DFT results

| compound | symmetry | theory | result |
|---|---|---|---|
| hexagonal GaBNP | P$\bar{6}$m2 | PBE+D3(BJ) | calculated E$_g$^dir 0.899 eV |
| rhombohedral ZrTiO$_4$ | R$\bar{3}$m | GGA-PBE | atomic volume 10.4 A^3/atom |